First-principles data

Formula; Symmetry; Functional; Mean distance from the Ru site to its 6 nearest neighbours [Å]
Ru3HfN4; C2/m; r2SCAN; 2.183
RuTiHf2O8; C2/m; r2SCAN; 2.016